Simulation summary

rigid-ion Morse (force field) predicts that Co2Ge3O8 [C2/m] has a lowest q = 0 optical phonon frequency ν_opt (minus sign if imaginary) of 147.0 cm-1.